Simulation summary

crystal, symmetry, method, phonon-limited resistivity at 300 K [μΩ cm]
PtAg3, Pm-3m, DFT-r2SCAN, 2.6
Ca4Pd5P5, Cmcm, DFT-PBEsol, 48.0
Ni3S2, R32, DFT-r2SCAN, 18.0
Sc4Sn2CN, P-3m1, PBEsol+SOC, 19.0
CuZr2S4, Fd-3m, DFT-r2SCAN, 63.0
Y2Ni2Sn, Immm, DFT-r2SCAN, 37.0
LiNi2Sn, Fm-3m, DFT-r2SCAN, 9.3
Y3Rh3Ga8, Immm, DFT-r2SCAN, 61.0
Ti5Ge4, Pnma, DFT-PBEsol, 110.0
LaMgPt4, F-43m, PBEsol+SOC, 47.0
CaZn2, Imma, DFT-r2SCAN, 21.0
Ti4NbC4, I4/m, DFT-r2SCAN, 32.0
Ca6Sn2ON, Fm-3m, DFT-r2SCAN, 36.0
Zr3AlN, Cmcm, DFT-r2SCAN, 32.0
KAu5, P6/mmm, DFT-r2SCAN, 11.0
fluorite-type PtAl2, Fm-3m, PBEsol+SOC, 7.6
Ba2IrCu, R3m, DFT-r2SCAN, 22.0
LuZnSn2, P4/nmm, DFT-r2SCAN, 26.0
Hf2In5, P4/mbm, DFT-r2SCAN, 31.0
TiTa3C4, Pm-3m, PBEsol+SOC, 15.0
Ca3Ni3Si2, Pnma, DFT-PBEsol, 50.0
NiAs-type PtBi, P63/mmc, DFT-r2SCAN, 12.0
SrCu2Si2, I4/mmm, DFT-r2SCAN, 10.0
ThPtIn, P-62m, PBEsol+SOC, 51.0